Computed values

Sc3YBN5 (R3m) by r²SCAN => atomic volume 11 Å³/atom
hexagonal TiSiC₂ (P6₃mc) by GGA-PBEsol => atomic volume 12 Å³/atom
HfNb2N3 (P-3m1), at 7.5 GPa by PET-OMAD-S (machine-learned potential) => atomic volume 11 Å³/atom
orthorhombic SrPbSiGeO₆ (Pmmm), (001) biaxial strain, ε = +1.5% by PET-OMAD-S (machine-learned potential) => atomic volume 11 Å³/atom
trigonal CdHgSTe (P3m1) by GGA-PBEsol => atomic volume 30 Å³/atom
trigonal Ga₄TeSe₃ (P3m1), (0001) biaxial strain, ε = -3% by PET-MAD-S 1.6+D3(BJ) (machine-learned potential) => atomic volume 25 Å³/atom
trigonal InGaPSb (P3m1), pressurized to 3 GPa by PET-OMAD-S+D3(BJ) (machine-learned potential) => atomic volume 25 Å³/atom
tetragonal Sn₂STe (P4/mmm) by GGA-PBE => atomic volume 29 Å³/atom
rhombohedral RbNaF₂ (R3̄m) by CHGNet 0.3.0+D3(BJ) (machine-learned potential) => atomic volume 17 Å³/atom
monoclinic Al₅InAsSb₅ (Cm) by r²SCAN => atomic volume 29 Å³/atom
trigonal ScLuO₃ (P3m1), -1% uniaxial strain parallel to [11̄00] by GGA-PBEsol => atomic volume 12 Å³/atom
orthorhombic CuGaSSe (I2₁2₁2₁) by PW91 => atomic volume 21 Å³/atom